First-principles data

reaction CH4* → CH3* + H* on Si-terminated tetragonal WSi2(112) precovered with 4.8 CH3 per nm², simulation cell of 1.24 nm² in the surface plane by r2SCAN+rVV10//rev-vdW-DF2 (remark: not checked against measurements) → reaction energy with each species adsorbed separately 0.69 eV